Q: What does rev-vdW-DF2 give for monoclinic Hf3PtS2Se6 (P2/m) (under uniaxial strain of +1% in the [010] direction, other dimensions fixed)?
A: The calculated smallest direct gap is 0.246 eV.

Task: estimate the DFT-PBEsol result for alpha-tin monosulfide (Pnma) (biaxial ε∥ = +1.6%, (001) plane) (remark: doubtful: it relaxed to a cell whose proportions differ from the given one's by over 8%).
Answer: mean electron effective mass 0.20 electron masses
As measured, unstrained SnS (Pnma) has an electron mass of 0.45 m_e (density-of-states, approximate).

Task: estimate the MACE-MPA-0 (machine-learned potential) result for cubic ZrRuCoGa (F-43m).
Answer: formation energy -0.48 eV per atom

Q: What does HSE12 give for SrPb2SnTe4 (P4/mmm) (+0.75% shear strain between [110] and [001])?
A: The calculated smallest direct gap is 1.200 eV.